r2SCAN+D4 predicts that AsS (Pbcn) has a mass density of 3.94 g/cm³ and an energy above the lowest-energy combination of other phases of 28 meV/atom. Measurements on AsS (pararealgar, P21/c) find a density of 3.5 g/cm³ (from X-ray cell).

HSEsol gives Cs12Hg11ZnSb12Se36 (Cm) a calculated electronic band gap Eg with SOC included of 1.48 eV, a mass density of 5.96 g/cm³ and an energy above the lowest-energy combination of other phases of 32 meV/atom.

r2SCAN gives V7Ge (Im-3m) a mass density of 6.73 g/cm³, an energy above the lowest-energy combination of other phases of 28 meV/atom, a cohesive energy of the solid of 4.75 eV atom⁻¹ and a total density of states (TDOS) at EF of 0.86 per eV per atom.

r2SCAN predicts that CaZrSb (I4/mmm) has an incompressibility of 57 GPa.

r2SCAN+U+rVV10 gives YMoO3 (Pnma) a total magnetic moment per atom of 0.00 μB per atom.

r2SCAN+rVV10 gives SrGa2Se4 (Cccm) a mass density of 4.85 g/cm³, an energy above the lowest-energy combination of other phases of 5 meV/atom and a cohesive energy of the solid of 3.92 eV atom⁻¹.

r2SCAN predicts that the V_Ru^{0} defect in WRu3 (P6_3/mmc) (Ru-rich) has a ΔEf of 2.81 eV.

derived from displacements and Berry phases for the dielectric response (r2SCAN) predicts that Mg4Mo2O9 (C2/c) has a mean wavenumber of the polar vibrational modes of 178 cm⁻¹.